r²SCAN predicts that hexagonal In2PdSc6 in P-62m, hexagonal has an electrons per atom (filled shells, Sc 3d) of 1.8, a band centre from the Fermi level (filled shells, Sc 3d) of -1.30 eV, an electrons per atom (filled shells, Pd 4d) of 9.2, a band centre from the Fermi level (filled shells, Pd 4d) of -3.85 eV, an electrons per atom (filled shells, In 5s) of 1.3 and a band centre from the Fermi level (filled shells, In 5s) of -5.76 eV.